At the r2SCAN+rVV10 level, a gain peak (mostly the O-H stretch of weakly hydrogen-bonded OH bonded to Ga and W) in the infrared difference spectrum (after less before, reacting groups only, field normal to the surface, 20 cm-1 line width) of the step O-WF5* + H2O → O-WF4(OH)* + HF (earlier: WF6 binds at O-H and loses F as HF) on OH-terminated amorphous InGaZnO4 (6.9 OH nm⁻²) (1.2 nm² surface cell) (remark: not checked against measurements; one small patch, and a learned potential made the glass; the product may have lower forms) shows an IR intensity gain per cell, expressed as a single line of equal peak height of 42 km/mol.